First-principles data

chalcopyrite ZnGeAs2 (space group I-42d), -3% uniaxial strain along [001]
functional: PBE
E(ε) − E(0): 4.385 meV atom⁻¹
stress along the uniaxial loading direction (positive for tension): -1.908 GPa

In2AlGaO6 (space group R3), +2% biaxial strain in the (0001) plane, other dimensions held
functional: PBEsol
average nearest-neighbor distance: 1.984 Å
shortest bond length from Ga to its first coordination sphere: 1.971 Å
maximum distance from Ga to its first-shell neighbors: 2.138 Å

C4HfSi3 (space group P3m1), P = 3 GPa
functional: GFN1-xTB (tight binding)
calculated energy gap: 1.28 eV

Se4SnZn3 (space group P4/mmm), with the lattice vectors of SnZn3S4
functional: PBE
remark: doubtful
electronic DOS in a window of about ±0.2 eV centered on the Fermi energy: 0.218 states/eV per atom

Si2TiZr (space group Pmmn)
functional: rSCAN
remark: doubtful: it includes the strain energy of another functional's geometry
formation energy: -0.58 eV per atom

Co2GeSi (space group Pmc21)
functional: PBE
maximum distance from Ge to its first-shell neighbors: 2.681 Å

SiSn (space group P63mc), P = 4 GPa
functional: PBEsol
atomic volume: 25.5 Å³/atom

lonsdaleite (carbon) (space group P63/mmc), under biaxial strain of -4.5% in the (10-10) plane, other dimensions fixed
functional: AIREBO (force field)
E(ε) − E(0): 110.7 meV atom⁻¹
average in-plane stress (σ_xx + σ_yy)/2 (tensile > 0): -78.33 GPa

10H-zinc monosulfide (space group P63mc), ε_[11-20] = -1.5%, uniaxial
functional: PBEsol
E(ε) − E(0): 1.443 meV atom⁻¹
stress along the uniaxial loading direction (positive for tension): -1.444 GPa

27R-SiC (space group R3m), +2.4% biaxial strain in the (0001) plane, other dimensions held
functional: EDIP (force field)
E(ε) − E(0): 20.82 meV atom⁻¹
average in-plane stress (σ_xx + σ_yy)/2 (tensile > 0): 13.02 GPa

ReTaYZn (space group F-43m)
functional: PBE
electronic DOS in a window of about ±0.2 eV centered on the Fermi energy: 0.721 states/eV per atom
⟨v_F⟩: 3.308 10⁵ m/s

BiIO2Sr (space group Cmcm), ε_[100] = -1.5%, uniaxial
functional: PET-OMAD-S (machine-learned potential)
softest optical mode frequency at q = 0 (negative if unstable): 51.67 cm^-1

Al2CaPb2 (space group P-3m1)
functional: PET-OMat-S (machine-learned potential)
atomic volume: 28.4 Å³/atom

AlGaO3 (space group R3c), +1.5% (0001) biaxial strain
functional: PET-OMat-S+D3(BJ) (machine-learned potential)
atomic volume: 9.4 Å³/atom

Pt3NiGeSi3 (space group Pm), -1% uniaxial strain along [100]
functional: MACE-MPA-0 (machine-learned potential)
E(ε) − E(0): 0.737 meV atom⁻¹
stress along the uniaxial loading direction (positive for tension): -1.637 GPa

Co2Ge2La (space group I4/mmm), P = 8 GPa
functional: AM05
remark: doubtful: the average over energy may be far from the value at the Fermi level itself, and can even change the other way
electronic DOS in a window of about ±0.2 eV centered on the Fermi energy: 0.781 states/eV per atom